Simulation summary

a mean-field microkinetic model on RPBE//rev-vdW-DF2 (worse than guessing on published processes) run on thermal-mode ALD of CoSi2, step 1 Co2(CO)8, step 2 SiH4, step 3 H2, on the CoSi2(110) growth surface with both Co and Si in the terminating layer, doses: 10 Pa for 2 s then 100 Pa for 10 s then 100 Pa for 10 s, with 5 s purges (remark: this model missed its lab check; growth from the precursor alone may be false; the model has no sink for the precursor's carbon, so any that stays limits growth; self-limited growth, with solid SiC favoured) finished: net growth per cycle of cobalt at a deposition temperature of 100 °C = 1.2 atoms/nm², net growth per cycle of silicon at a deposition temperature of 100 °C = 2.4 atoms/nm²